Within DFT (PBE), beta-Ag2Te (under biaxial strain of +4.5% in the (001) plane, other dimensions fixed) is found to have an average nearest-neighbor distance of 2.862 angstrom, a shortest center-to-vertex distance in the Ag coordination polyhedron of 2.852 angstrom and a longest Ag bond length in the first coordination shell of 3.523 angstrom.

AuTeI [P21/c] (+3% biaxial strain in the (010) plane, other dimensions held) was studied in PBE+D3(BJ), where its average nearest-neighbor distance equals 2.690 angstrom, its shortest center-to-vertex distance in the Te coordination polyhedron equals 2.677 angstrom and its longest Te bond length in the first coordination shell equals 2.720 angstrom.

A sheet of Sb2Te3 was studied in DFT (PBE), where its average nearest-neighbor distance equals 3.054 angstrom, its thickness excluding van der Waals radii equals 7.405 angstrom, its unit-cell parameter a equals 4.316 angstrom and its average distance from the Sb site to its 6 nearest neighbors equals 3.107 angstrom.

Within rev-vdW-DF2, W2Hf2S3Te5 [Pm] (on the lattice of W2Mo2S3Te5) is found to have an average nearest-neighbor distance of 2.645 angstrom and an average distance from the Hf site to its 6 nearest neighbors of 2.743 angstrom.

monoclinic As2Cl2MoTa [Cm] (under uniaxial strain of +2.4% in the [001] direction, other dimensions fixed) was studied in PBE+D3(BJ), where its average nearest-neighbor distance equals 2.493 angstrom, its shortest center-to-vertex distance in the Cl coordination polyhedron equals 2.461 angstrom and its longest Cl bond length in the first coordination shell equals 2.505 angstrom.

Within DFT (PBEsol), Li7Mg [P-6m2] (+2.4% biaxial strain in the (0001) plane, other dimensions held) (remark: doubtful: the k-mesh, or the interpolation on it, may be too coarse) is found to have an average nearest-neighbor distance of 3.089 angstrom, a shortest center-to-vertex distance in the Li coordination polyhedron of 3.087 angstrom and a longest Li bond length in the first coordination shell of 3.131 angstrom.

tetragonal Co2IrPt [I-4m2] (under biaxial strain of +1% in the (100) plane, other dimensions fixed) was studied in DFT (PBEsol), where its average nearest-neighbor distance equals 2.605 angstrom, its shortest center-to-vertex distance in the Pt coordination polyhedron equals 2.605 angstrom and its longest Pt bond length in the first coordination shell equals 2.637 angstrom.

Within DFT (PBEsol), monoclinic MoO8RuTiW [Pm] (cell parameters taken from HfMoWTiO8) is found to have an average nearest-neighbor distance of 1.950 angstrom and an average distance from the Ru site to its 6 nearest neighbors of 2.052 angstrom.

monoclinic Ag2AsFO3 [C2/c] (under uniaxial strain of -4.5% in the [100] direction, other dimensions fixed) was studied in DFT (PBEsol), where its average nearest-neighbor distance equals 1.877 angstrom, its shortest center-to-vertex distance in the Ag coordination polyhedron equals 2.282 angstrom and its longest Ag bond length in the first coordination shell equals 2.682 angstrom.

trigonal Au2GeInLa2 [P3m1] (under uniaxial strain of +3% in the [1-100] direction, other dimensions fixed) was studied in DFT (r2SCAN), where its average nearest-neighbor distance equals 2.901 angstrom, its shortest center-to-vertex distance in the Au coordination polyhedron equals 2.757 angstrom and its longest Au bond length in the first coordination shell equals 2.812 angstrom.

Within DFT (PBE), rhombohedral Mn3OSn [R-3m] (cell parameters taken from Mn3SnC) is found to have an average nearest-neighbor distance of 2.116 angstrom and an average distance from the O site to its 6 nearest neighbors of 1.964 angstrom.

Within PBE+D3(BJ), trigonal Pt3SSe9V2 [P3m1] (shear strain of +2.25% between the [0001] and [1-100] directions) is found to have an average nearest-neighbor distance of 2.498 angstrom, a shortest center-to-vertex distance in the Pt coordination polyhedron of 2.496 angstrom and a longest Pt bond length in the first coordination shell of 2.506 angstrom.

Within DFT (PBE), a sheet of InGaTe2 is found to have an average nearest-neighbor distance of 2.724 angstrom, a thickness excluding van der Waals radii of 5.332 angstrom, a unit-cell parameter a of 4.253 angstrom and an average distance from the Te site to its 3 nearest neighbors of 2.799 angstrom.

Within DFT (r2SCAN), monoclinic MoNbW2 [P2/m] (under biaxial strain of +2% in the (001) plane, other dimensions fixed) is found to have an average nearest-neighbor distance of 2.761 angstrom, a shortest center-to-vertex distance in the Mo coordination polyhedron of 2.763 angstrom and a longest Mo bond length in the first coordination shell of 2.819 angstrom.

monoclinic NbO6RuSr2 [C2/m] (under biaxial strain of +1.6% in the (001) plane, other dimensions fixed) was studied in DFT (PBEsol), where its average nearest-neighbor distance equals 2.122 angstrom, its shortest center-to-vertex distance in the Sr coordination polyhedron equals 2.634 angstrom and its longest Sr bond length in the first coordination shell equals 3.015 angstrom.

Within DFT (PBE), BaYAg2O5 [P4/mmm] (on the lattice of BaYCu2O5) is found to have an average nearest-neighbor distance of 2.119 angstrom and an average distance from the Ag site to its 5 nearest neighbors of 2.005 angstrom.

Within DFT (PBEsol), an ultrathin sheet of Nb3S8Sn is found to have an average nearest-neighbor distance of 2.472 angstrom, a thickness excluding van der Waals radii of 2.910 angstrom, a unit-cell parameter a of 7.034 angstrom and an average distance from the Nb site to its 6 nearest neighbors of 2.469 angstrom.

An ultrathin sheet of Sb was studied in DFT (r2SCAN), where its average nearest-neighbor distance equals 2.870 angstrom, its thickness excluding van der Waals radii equals 1.625 angstrom, its unit-cell parameter a equals 4.097 angstrom and its average distance from the Sb site to its 3 nearest neighbors equals 2.870 angstrom.

An ultrathin sheet of GaSe (ε_biax = +1.2% in plane) was studied in DFT (PBEsol), where its average nearest-neighbor distance equals 2.453 angstrom, its thickness excluding van der Waals radii equals 4.739 angstrom, its shortest center-to-vertex distance in the Se coordination polyhedron equals 2.471 angstrom and its longest Se bond length in the first coordination shell equals 2.471 angstrom.

La2RuAlO6 [P4/mmm] was studied in DFT (PBE), where its average nearest-neighbor distance equals 2.066 angstrom and its lattice parameter c equals 3.839 angstrom.

cubic O2Ti [Fm-3m] (cell parameters taken from ZrO2) was studied in DFT (PBE), where its average nearest-neighbor distance equals 2.209 angstrom and its average distance from the Ti site to its 8 nearest neighbors equals 2.209 angstrom.

Al3GaBi4 [P-43m] (+1% biaxial strain in the (001) plane, other dimensions held) was studied in DFT (PBEsol), where its average nearest-neighbor distance equals 2.764 angstrom, its shortest center-to-vertex distance in the Al coordination polyhedron equals 2.767 angstrom and its longest Al bond length in the first coordination shell equals 2.767 angstrom.

monoclinic CoGeO3 (treated as non-magnetic) was studied in DFT (r2SCAN) (remark: doubtful: two programs disagree under PBEsol), where its average nearest-neighbor distance equals 1.822 angstrom.

rhombohedral GeSb2Te4 [R-3m] (under uniaxial strain of +2% in the [1-100] direction, other dimensions fixed) was studied in DFT (PBEsol), where its average nearest-neighbor distance equals 2.980 angstrom, its shortest center-to-vertex distance in the Te coordination polyhedron equals 2.952 angstrom and its longest Te bond length in the first coordination shell equals 3.288 angstrom.

Within DFT (r2SCAN), an ultrathin sheet of AsClTe (remark: doubtful) is found to have an average nearest-neighbor distance of 2.361 angstrom, a b-axis lattice constant of 7.072 angstrom and an average first-shell bond length around the As site of 2.235 angstrom.

Within DFT (PBEsol), FePdB [Ima2] (on the lattice of FeCoB) is found to have an average nearest-neighbor distance of 2.090 angstrom and an average distance from the Pd site to its 15 nearest neighbors of 2.450 angstrom.

Within DFT (r2SCAN), triclinic As2Ga6P3Sb [P1] (cell parameters taken from In6P3As2Sb) is found to have an average nearest-neighbor distance of 2.582 angstrom and an average distance from the Ga site to its 4 nearest neighbors of 2.634 angstrom.

Within DFT (PBE), tetragonal B2Fe2Mg [I4/mmm] (cell parameters taken from LuFe2B2) is found to have an average nearest-neighbor distance of 2.181 angstrom and an average distance from the Mg site to its 16 nearest neighbors of 2.761 angstrom.

3C-SiC [F-43m] (+1% biaxial strain in the (001) plane, other dimensions held) was studied in DFT (PBE), where its average nearest-neighbor distance equals 1.909 angstrom, its shortest center-to-vertex distance in the C coordination polyhedron equals 1.909 angstrom and its longest C bond length in the first coordination shell equals 1.909 angstrom.

Within DFT (PBE), cubic Sc2O3 [Ia-3] (+2.25% shear strain between [001] and [110]) is found to have an average nearest-neighbor distance of 2.096 angstrom, a shortest center-to-vertex distance in the Sc coordination polyhedron of 2.077 angstrom and a longest Sc bond length in the first coordination shell of 2.192 angstrom.

tetragonal CaHf2MgP4 [P4/mmm] (shear strain of +6.75% between the [110] and [001] directions) was studied in DFT (r2SCAN), where its average nearest-neighbor distance equals 2.668 angstrom, its shortest center-to-vertex distance in the Mg coordination polyhedron equals 2.668 angstrom and its longest Mg bond length in the first coordination shell equals 2.692 angstrom.

Within DFT (r2SCAN), an ultrathin sheet of Bi3SbTe6 (ε_biax = +1.6% in plane) is found to have an average nearest-neighbor distance of 3.073 angstrom, a thickness excluding van der Waals radii of 7.401 angstrom, a shortest center-to-vertex distance in the Bi coordination polyhedron of 3.046 angstrom and a longest Bi bond length in the first coordination shell of 3.322 angstrom.